Simulation summary

Formula  Symmetry  Method  Result
Na2Ni2USe4  P-1  DFT (r2SCAN)  nickel 3d occupation number per atom 8.8; centroid of the occupied Ni 3d PDOS (EF = 0) -1.86 eV; uranium 6d occupation number per atom 2.6; uranium 5f occupation number per atom 3.0; centroid of the occupied U 5f PDOS (EF = 0) -0.83 eV; selenium 4p occupation number per atom 4.7
TlFr2SbBr6  Fm-3m, No. 225  r2SCAN+rVV10  bromine 4p occupation number per atom 5.5; occupied Br 4p band center relative to the valence band maximum -3.29 eV
Ca2Bi10O17  P1  r2SCAN+rVV10  bismuth 6s occupation number per atom 1.6; occupied Bi 6s band center relative to the valence band maximum -8.19 eV; bismuth 6p occupation number per atom 1.5; occupied Bi 6p band center relative to the valence band maximum -3.22 eV; oxygen 2p occupation number per atom 5.0; occupied O 2p band center relative to the valence band maximum -2.18 eV
GaIrRuSc  Pmmm, No. 47  DFT (r2SCAN)  scandium 3d occupation number per atom 1.9; centroid of the occupied Sc 3d PDOS (EF = 0) -2.66 eV; ruthenium 4d occupation number per atom 7.5; centroid of the occupied Ru 4d PDOS (EF = 0) -1.83 eV; iridium 5d occupation number per atom 8.1; centroid of the occupied Ir 5d PDOS (EF = 0) -2.78 eV
Sr4Ir2Zn3  C2/m  DFT (r2SCAN)  iridium 5d occupation number per atom 8.8; centroid of the occupied Ir 5d PDOS (EF = 0) -2.01 eV; zinc 3d occupation number per atom 10; centroid of the occupied Zn 3d PDOS (EF = 0) -7.12 eV
V4RhS8  P-1, No. 2  DFT (r2SCAN)  rhodium 4d occupation number per atom 7.8; centroid of the occupied Rh 4d PDOS (EF = 0) -3.33 eV; vanadium 3d occupation number per atom 3.7; centroid of the occupied V 3d PDOS (EF = 0) -2.45 eV; sulfur 3p occupation number per atom 4.5; centroid of the occupied S 3p PDOS (EF = 0) -3.72 eV
YBi2  I4/mcm  r2SCAN+rVV10  yttrium 4d occupation number per atom 2.0; bismuth 6s occupation number per atom 1.7; centroid of the occupied Bi 6s PDOS (EF = 0) -10.68 eV; bismuth 6p occupation number per atom 3.4; centroid of the occupied Bi 6p PDOS (EF = 0) -2.33 eV
BiGa2Pt2  I4/mmm, No. 139  DFT (r2SCAN)  platinum 5d occupation number per atom 9.0; centroid of the occupied Pt 5d PDOS (EF = 0) -3.74 eV; gallium 4s occupation number per atom 1.1; centroid of the occupied Ga 4s PDOS (EF = 0) -7.44 eV; gallium 4p occupation number per atom 2.0; bismuth 6s occupation number per atom 1.9